Calculated properties

Crystal; Symmetry; System; Theory; Remark; Result
luzonite Ga3AlAs4; P-43m; interstitial P, an ordered alloy, in the growth that favours it most, with chemical potentials relative to the elements of -0.24 eV for P; r²SCAN with HSE06 band edges + a polaron self-interaction correction; "a lower state may be missing; not checked against measurements"; "formation energy at the VBM for charge state 0 3.54 eV; energy of defect formation with the Fermi level at the gap centre 3.54 eV"
Ge; Fd-3m, no. 227; ordered alloy formed by replacing 1 out of every 32 Ge atoms with Si, I-43m Ge31Si cell, zero net charge, [111] tensile loading, transverse and shear stresses relaxed; r2SCAN; on a k-mesh that may miss the band edges; "calculated bandgap between the highest occupied and lowest unoccupied states when strained 12.5% in tension (zero if the guest species contributes free carriers) 0.00 eV; calculated bandgap between the highest occupied and lowest unoccupied states when strained 15% in tension (zero if the guest species contributes free carriers) 0.00 eV; calculated bandgap between the highest occupied and lowest unoccupied states when strained 17.5% in tension (zero if the guest species contributes free carriers) 0.00 eV; calculated bandgap between the highest occupied and lowest unoccupied states when strained 20% in tension (zero if the guest species contributes free carriers) 0.00 eV"
monoclinic ZrO2; -; magnesium–titanium complex (MgZr–TiZr), charge -2, atom: Mg with 7 O at 2.08 to 2.53 Å, part of the defect; HSE06 ΔSCF on r²SCAN geometries; "such values missed their lab check, which had only other elements; the frozen core may make Mg's shifts 10 to 20% too large"; Mg 2p core-level binding energy shift relative to substitutional Mg on the Zr site in charge state -2 0.17 eV
CH3CHI adsorbed on the (0001) face of ruthenium already covered with 1.9 cyclopentadienyl ligands per square nanometer; -; supercell area of 1.59 nm²; r²SCAN+rVV10//rev-vdW-DF2; "the same calculation in rev-vdW-DF2 missed its lab check on clean surfaces; an adsorbed state may be short-lived"; E_form (ref. CH4(g), HI(g), H2(g)) 2.09 eV
amorphous SiO2 with 4.1 OH per nm²; -; "band of the rock of CH2 bonded to C and N (mixed with the rock of CH3 bonded to C; the lower in wavenumber of 2 such; 2 modes per cell) at the reacting site before the step O-H* + (O)2Hf(NEtMe)2* → (O)3Hf(NEtMe)* + HNEtMe (earlier: Hf(NEtMe)4 binds at O-H and loses NEtMe as HNEtMe, then the grafted group loses NEtMe as HNEtMe to another O-H), 1.5 nm² cell"; r²SCAN+rVV10; "such values missed their lab check in r2SCAN+rVV10; one small patch, and a learned potential made the glass"; "intensity-weighted band center in the harmonic approximation 808 cm-1; harmonic wavenumber after deuteration (H → D) 595 cm-1"
bilayer of GaSe-type Ga2SSe (Se-Ga-Ga-S from the bottom) on SnS2 in AbC BaaB stacking; -; stacking sequence read from the bottom up, capital letters denote anions, lattice-matched by strain; HSE06 on r²SCAN+rVV10 geometries; not checked against measurements; "VBM relative to the vacuum level above (at 0.24 of the way from Γ to K) -6.596 eV; VBM weight on layer 1 from the bottom 6 %; VBM weight on layer 2 from the bottom 94 %; E_CBM(M) − E_vac (top side) -5.193 eV; layer-resolved CBM weight (layer 1, numbered bottom to top) 99 %; layer-resolved CBM weight (layer 2, numbered bottom to top) 1 %"
amorphous gallium zinc oxide with an atomic Ga:Zn ratio of 5:1; -; "O atom (neighbours Ga at 1.86 Å (which has 4 O), Ga at 1.96 Å (4 O), Zn at 2.06 Å (5 O), Ga at 2.13 Å (6 O); 2.61 Å from the defect) at an O vacancy holding one H (charge +1; as H on metal; the missing O was bonded to 3 Ga; nearest metals Ga at 1.8 Å, Ga at 2.1 Å, Ga at 2.9 Å, Ga at 3.1 Å and Ga at 3.7 Å)"; LAK ΔSCF on r²SCAN geometries; "not checked against measurements; a learned potential made the glass; includes a lasting rearrangement of the glass; without the cell's charged background, about 0.2 eV higher per unit of positive charge"; O 1s chemical shift in binding energy, referenced to the average of all O sites in the defect-free film 0.44 eV
Si–O bond cleavage in the silicon oxynitride cluster model Si(OH)3-OSi(NH2)3 by HF in aqueous solution; -; 3 extra explicit H2O, [etchant] = 1 M, associative pathway; r²SCAN-D4/SMD//B3LYP-D4; this method missed its lab check; "Gibbs free energy of association of the separated reactants into the reactant complex at 25 °C -23.8 kJ mol⁻¹; activation free energy from the separated reactants to the first transition state (Si–F bond formation) at 25 °C 16.4 kJ mol⁻¹; ΔGIM relative to the sum of the isolated reactants (adduct intermediate, T = 25 °C) -8.9 kJ mol⁻¹; ΔG‡(TS2) with respect to the separated reactants for Si–O bond scission at 25 °C 20.8 kJ mol⁻¹; Gibbs free energy of the product complex relative to the separated reactants at 25 °C -9.7 kJ mol⁻¹"
gaseous MoF2Cl3; -; name: trichlorodifluoromolybdenum; G0W0@ωB97X-D3(BJ)//ωB97X-D3(BJ); not checked against measurements; "electron binding energy of occupied level 1, numbered downward from the highest with degenerate levels taken together 10.0 eV; electron binding energy of occupied level 2, numbered downward from the highest with degenerate levels taken together 11.5 eV; electron binding energy of occupied level 3, numbered downward from the highest with degenerate levels taken together 11.9 eV; electron binding energy of occupied level 4, numbered downward from the highest with degenerate levels taken together 12.0 eV; electron binding energy of occupied level 5, numbered downward from the highest with degenerate levels taken together 12.1 eV; electron binding energy of occupied level 6, numbered downward from the highest with degenerate levels taken together 12.3 eV"
bare monoclinic HfO2(001); -; F atom (bonded to Hf of the surface) of reacted MoF6 (split into F4Mo (on Hf and O) and 2 × F (on Hf)), coverage 0.95 per nm²; r²SCAN ΔSCF on r²SCAN+rVV10 geometries; "its lab check passed, but had no case like this; the surface is metastable, as it has a lower form; other products may be lower"; EB(F 1s) (adsorbate-free surface E_vac = 0, calibrated to one experimental line) 689.72 eV
a-In–Ga–Zn–O with cation ratio In:Ga:Zn = 1:2:1; -; "In atom (bonded to 5 O; 3.60 Å from the defect) at an O vacancy holding one H (charge -1; as H on metal; the missing O was bonded to 2 Ga and 1 Zn; nearest metals Ga at 1.4 Å, Ga at 2.1 Å, Zn at 2.6 Å, Ga at 2.9 Å and Ga at 3.1 Å)"; r2SCAN; "such values missed their lab check, which had only other elements; a learned potential made the glass; it may ionize in a larger cell; metals trap two of the electrons, and in HSE06 such forms are almost never as stable as charge +1"; "indium-115 quadrupolar coupling C_Q -95 MHz; quadrupolar asymmetry 0.89"
transition state of the gas-phase silylation Pt(MeCp)(CH3)3 + SiHCl3 → Pt(SiCl3)(MeCp)(CH3)2 + CH4; -; on the singlet potential energy surface; ωB97X-D3(BJ); -; "interatomic distance R(H-C) of the incipient bond 1.89 Å; Mayer bond order (MBO) of the H–C bond being formed 0.21"
InMe3 adsorbed on bare Si(111), with adatoms and rest atoms (2×2); -; coverage 0.65 per nm², reacted: split into InCH3 (on Si) and 2 × CH3 (on Si), 2 In-C bonds opened; ωB97M-V//r²SCAN+rVV10; "the same calculation in r2SCAN+rVV10 missed its lab check; other products may be lower"; reactive adsorption energy from the gas (negative if exothermic) -4.63 eV
2H-AlN; -; iridium at the aluminum position (IrAl), overall spin moment 3 μB when the defect charge is -1, 2 μB when it is -2; HISS; "the carrier changes its orbital on the way; from an extrapolated curve; such barriers missed their lab check, and real ones can be far lower"; classical electron trapping barrier from configuration-coordinate potential energy curves, defect charge -1 before capture 0.08 eV
low-density a-InGaZnO4 (ρ = 4.75 g/cm³); -; "In atom (neighbours O at 1.99, 2.15, 2.16 and 2.26 Å; H at 1.84 Å; nearest metal Ga at 3.01 Å; 1.84 Å from the defect) at an O vacancy holding one H (charge 0; as H on metal; the missing O was bonded to 2 In and 1 Zn; nearest metals In at 2.1 Å, Zn at 2.5 Å, In at 2.5 Å, Zn at 2.6 Å and Zn at 3.7 Å)"; HSE06 on r²SCAN geometries; "a learned potential made the glass; this form is never the stable one in HSE06"; "s-channel spin population in the atom's projector augmented-wave sphere 0.004 electrons; p component of the local spin magnetization in the PAW sphere 0.003 electrons; d-projected spin population within the atomic PAW sphere 0.002 electrons"
amorphous In-Ga oxide (In:Ga = 2:1); -; O atom (bonded to 1 In and 2 Ga at 1.83 to 2.16 Å), defect-free, quenched sample 7; r2SCAN; "such values missed their lab check; a learned potential made the glass"; "C_Q (e²qQ/h) of ¹⁷O 2.21 MHz; quadrupolar asymmetry 0.44"
NiSi; Pnma, no. 62; antimony diffusion via vacancies, at a Si lattice site with a paired Si vacancy, cell axes ordered b < a < c; RPBE on r²SCAN geometries; "the same calculation in r2SCAN missed its lab check; an upper bound"; Q at fixed vacancy concentration 0.89 eV
Cu; Fm-3m; cleavage through a sheet of Ru on Cu sites in the (111) plane, 9.04 Ru per nm² or 1 per 2 primitive cells of the plane, neutral cell, cut between atomic planes 2.06 Å apart; r²SCAN+rVV10 on r²SCAN geometries; not checked against measurements; relaxed work of separation W_sep (both surfaces combined) 4.09 J/m2
KTaO3 (perovskite); -; (110) film at +2% biaxial strain, space group Cmm2, pseudocubic axes a ≤ b; r²SCAN+rVV10; "this method missed its lab check; the cell is polar, so this may be a frozen ferroelectric's response; r2SCAN+rVV10 missed a lab check of how strain shifts anatase's soft mode; the soft mode is very sensitive to the pseudopotentials"; "frequency of the a-polarised soft phonon 82 cm-1; soft-mode frequency along the b axis 82 cm-1; wavenumber of the soft transverse optical phonon polarised along c 216 cm-1; soft-mode share of the a-axis lattice permittivity 0.60; relative weight of the soft mode in the phonon part of the permittivity (E ∥ b) 0.60; soft-mode fraction of the ionic dielectric tensor component ε_ion,cc 0.89"
Pr-doped polar orthorhombic Hf0.5Zr0.5O2 (Pca2₁) with Pr on 12.5% of cation sites and charge-compensating vacancies on 3.12% of O sites; -; fully relaxed Hf14Zr14Pr4O62 supercell, one special quasi-random structure; HSE06; "not checked against measurements; 4f levels left out"; calculated electronic band gap (counting any defect levels) 5.2 eV
an In vacancy near the interface of Al2O3 on In-terminated InP(001); -; 1.2 Å into the InP from interface 1, the upper cation-terminated (001) face of InP against Al2O3, at a site bonded to 2 O + 2 P; HSE06; one site in one model; "total spin moment in charge state -3 0.00 μ_B; smallest O-O interatomic distance across the vacant site (charge state -3) 2.97 Å"
bimolecular gas-phase insertion step SiCl2 + IrH(CO)4 → Ir(SiHCl2)(CO)4; -; -; r²SCAN-D4//ωB97X-D3(BJ); the same calculation in ωB97M-V missed its lab check on transition metals' reaction enthalpies; ΔH_rxn at 298 K -194.8 kJ mol⁻¹
wurtzite GaN; P6_3mc, no. 186; cadmium–zinc complex (CdGa–ZnGa), charge -1, spin 1/2, about C1 symmetry, nucleus: Zn with 4 N at 2.00 to 2.02 Å, part of the defect, 2.01 Å from the atom with the most spin; PBEsol on HSE06 geometries; -; "CQ(⁶⁷Zn) 15.9 MHz; local spin population from Voronoi analysis 0.040 electrons"
a-In–Ga–Zn–O with cation ratio In:Ga:Zn = 5:1:6; -; "Zn atom (bonded to 4 O; 3.63 Å from the defect) at an O vacancy (charge +2; the missing O was bonded to 2 In and 2 Zn; nearest metals In at 2.2 Å, Zn at 2.5 Å, Zn at 2.5 Å, Zn at 2.9 Å and Zn at 3.2 Å)"; r2SCAN; "such values missed their lab check; a learned potential made the glass; includes a lasting rearrangement of the glass"; "electric quadrupole interaction constant C_Q(⁶⁷Zn) -20.0 MHz; quadrupolar asymmetry 0.78"